- dolomite-type Mg<sub>0.5</sub>Cd<sub>0.5</sub>CO<sub>3</sub> (R-3), [11-20] axis strained uniaxially by -4.5%: r2SCAN meta-GGA c-axis lattice parameter 15.84 Å, calculated density 4.189 g/cm^3, ⟨d<sub>NN</sub>⟩ 1.461 Å, minimum first-shell distance around Mg 2.028 Å, distance from magnesium to the furthest atom in its first coordination sphere 2.092 Å, average transverse strain 1.684 % [experimental value: unstrained Mg0.5Cd0.5CO3 (dolomite type, R-3): a = 4.777, c = 15.641 Å]
- Fe2Cr3O8 (R3m): DFT (PBEsol) magnetic moment 0.37 μ_B/atom
- MgZn2Cl6 (C2/m), -2.25% biaxial strain in the (001) plane, other dimensions held: HSE06 hybrid DFT calculated minimum direct band gap 6.184 eV
- FeCo2Rh (I4/mmm): DFT (PBEsol) formation energy from the elements 0.06 eV per atom
- NiTi2S4 (C2/m): MACE-MPA-0 (machine-learned potential) modulus of rigidity (Hill average) 51.13 GPa, Hill-averaged Young's modulus 129.4 GPa, Poisson's ratio (Hill) 0.265, aggregate compressional wave velocity V<sub>P</sub> 6.213 km/s, transverse acoustic velocity v<sub>T</sub> in polycrystalline form 3.513 km/s, Debye temperature from elastic constants 459.9 K
- In3 Pd2 Y3 (P-62m), under biaxial strain of -1.6% in the (0001) plane: DFT (PBEsol) DOS within ~0.2 eV of E<sub>F</sub> 0.655 states/eV per atom, average in-plane stress (tensile positive) -1.770 GPa
- Co1 Fe5 (Amm2): DFT (PBEsol) (remark: doubtful) calculated density 9.459 g/cm^3, ⟨d<sub>NN</sub>⟩ 2.384 Å, unit-cell parameter a 3.865 Å, b 2.422 Å, c-axis lattice parameter 12.68 Å, mean bond length between the Fe site and its 12 nearest neighbours 2.409 Å
- Bi2 Fe1 Y6 (P-62m): HSE12 calculated VBM–CBM gap 0.00 eV
- Ni1 Ru1 (Pm-3m), fixed NiFe cell: DFT (PBEsol) ⟨d<sub>NN</sub>⟩ 2.432 Å, mean bond length between the Ru site and its 8 nearest neighbours 2.432 Å
- LaMnAl6 (P4/mmm): HSE06 hybrid DFT (remark: doubtful) modulus of rigidity (Hill average) 39.86 GPa, Hill-averaged Young's modulus 100.8 GPa, C<sub>11</sub> 131.4 GPa, C<sub>12</sub> 27.01 GPa, C<sub>13</sub> 54.17 GPa, C<sub>33</sub> 107.5 GPa
- Ba2TiSnO6 (Fm-3m), -0.75% biaxial strain in the (001) plane: GLLB-SC calculated minimum direct band gap 5.358 eV
- Ba4Hf3S10 (I4/mmm): HSE06 hybrid DFT calculated minimum direct band gap 1.796 eV
- Fe1 Pt1 Rh1 (I4mm), shear strain of +2.4% between the [001] and [100] directions: r2SCAN meta-GGA (remark: not the ground state) DOS within ~0.2 eV of E<sub>F</sub> 0.669 states/eV per atom, average Fermi velocity 5.041 10⁵ m/s, near-E<sub>F</sub> spin polarization -34.12 %, max. atomic spin moment m<sub>s</sub> 3.411 Bohr magnetons
- TiZr3S4Se4 (P3m1), -1% uniaxial strain along [1-100]: r²SCAN+D3(BJ) strain energy 0.972 meV per atom, longitudinal stress in uniaxial tension (+) or compression (−) -1.259 GPa
- CrAg3Se4 (P-43m): r2SCAN meta-GGA (remark: doubtful: it includes the strain energy of another functional's geometry) formation energy from the elements -0.19 eV per atom
- Ca1 Rh1 Se3 (Cmcm), under biaxial strain of +1% in the (001) plane: r2SCAN meta-GGA DOS within ~0.2 eV of E<sub>F</sub> 0.541 states/eV per atom, strain energy 1.443 meV per atom, average in-plane stress (tensile positive) 1.061 GPa